Computed values

SrBe₂MnF₈ (C2/m) / r²SCAN+U / electron effective mass at 15° from [101] 0.59 m_e / electron effective mass along [010] 0.60 m_e / electron effective mass at 18° from [101̄] 0.63 m_e